Simulation summary

r2SCAN+SOC predicts that Cu₂In₃Sn₂ (space group C2/m) (remark: doubtful: it includes the strain energy of another functional's geometry) has a ΔEf of 0.09 eV per atom.